formula & system & method & remark & reaction entropy change ΔS at 298 K and a pressure of 1 bar [J/(mol K)] & zero-point vibrational energy contribution to the heat of reaction [kJ/mol] \\
\hline
gas-phase reaction Rh(hfac)(CO) + HI → RhH(hfac)I(CO) & hfac: hexafluoroacetylacetonate & ωB97X-D3(BJ) & - & -148.9 & 10.8 \\
gas-phase silylation MoH2Cp2 + SiHCl3 → MoH(SiCl3)Cp2 + H2 & - & ωB97X-D3(BJ) & - & -57.6 & -12.2 \\
gas-phase ligand exchange Ir(hfac)(CO)2 + BH3 → IrH(CO)2 + BH2OC(CF3)(CHC(CF3)(O)) & hfac: hexafluoroacetylacetonate & ωB97X-D3(BJ) & - & 46.7 & 9.4 \\
the gas-phase insertion YCl3 + SiF2 → Y(SiClF2)Cl2 & - & ωB97X-D3(BJ) & the bond is only partly broken in the product & -154.7 & 5.8 \\
gas-phase reaction MoO2(acac)2 + cyclo[NHSiH2NHSiH2] → MoO2(cyclo[NSiH2NHSiH2])(acac) + Hacac & second reactant: a molecular model of a silazane ring of two Si; surface modeled: silicon nitride; Hacac: acetylacetone (enol), acac: acetylacetonate & ωB97X-D3(BJ) & a structure keeps a stray imaginary mode & 25.0 & 1.9 \\
the gas-phase protolysis Pt(MeCp)(CH3)2(OH) + H2O → Pt(MeCp)(CH3)(OH)2 + CH4 & - & ωB97X-D3(BJ) & - & -19.8 & 2.6 \\
gas-phase oxidative addition Ru(acac)2(CO) + SiH2Cl2 → RuH(SiHCl2)(acac)2(CO) & acac: acetylacetonate & ωB97X-D3(BJ) & the bond is only partly broken in the product & -175.8 & 8.1 \\
the gas-phase ligand exchange IrHF5 + BH3 → IrH2F4 + BH2F & - & ωB97X-D3(BJ) & a species has a lower, rearranged form & 16.6 & 4.7 \\
gas-phase reaction SiI2(CH3)(N(CH3)2) + HI → SiI3N(CH3)2 + CH4 & - & ωB97X-D3(BJ) & - & -13.9 & 8.1 \\
the gas-phase addition WOCl4 + HCOOH → W(HCOO)(OH)Cl4 & - & ωB97X-D3(BJ) & - & -147.8 & -0.7 \\
reaction of Ta(CH3)3ClF with HF to form Ta(CH3)3F2 and HCl in the gas phase & - & ωB97X-D3(BJ) & - & -2.8 & -4.9 \\
the gas-phase protolysis RhCl3 + CH3C(O)OH → Rh(CH3C(O)O)Cl2 + HCl & - & ωB97X-D3(BJ) & a ground state's spin is unsure & -15.9 & -12.5 \\